{"compound": "vacant O site near the interface of SiO2 on both polar faces of GaN", "system": "3.0 Å into the amorphous SiO2 from interface 1, the Ga face, (0001), of GaN against SiO2, total charge +1, reaction: Si-H-Si → Si-Si + H on a nearby anion", "method": "HSE06", "remark": "one path at one site in one model; not checked against measurements", "Ea (forward) [eV]": 2.23}
{"compound": "a Si dangling bond (backed by one Ge, one O and one Si) near the interface of SiO2 on Si0.5Ge0.5(001) strained to Si", "system": "0.7 Å into the Si0.5Ge0.5 from interface 2, total charge 0, reaction: Si• + HF → Si-F + H", "method": "r²SCAN", "remark": "one path at one site in one model; the released atom ends up bonded, not free; an end point may not be fully relaxed; the climb out of an intermediate well exceeds this barrier; more than one step, with one saddle converged; the path dips below its start; not checked against measurements", "Ea (forward) [eV]": 0.19}
{"compound": "V_O near the SiO2/4H-SiC interface, polar (0001) and (000-1) faces", "system": "3.5 Å into the amorphous SiO2 from interface 1, the Si face, (0001), of 4H-SiC against SiO2, total charge 0, reaction: Si-Si + HF → Si-F + H-Si", "method": "HISS", "remark": "one path at one site in one model; only one step of a longer route, starting from an intermediate; not checked against measurements", "Ea (forward) [eV]": 0.87, "barrier height for the reverse reaction [eV]": 3.75, "ΔE = E_final − E_initial [eV]": -2.88}
{"compound": "regular Hf–O bond near the HfSiO4/Si(001) interface", "system": "1.4 Å into the amorphous HfSiO4 from interface 1, the upper (001) face of Si against HfSiO4, total charge 0, reaction: Hf-O + H2 → Hf-H + H-O", "method": "r²SCAN", "remark": "one path at one site in one model; not checked against measurements", "Ea (forward) [eV]": 2.56, "barrier height for the reverse reaction [eV]": 0.22, "ΔE = E_final − E_initial [eV]": 2.33}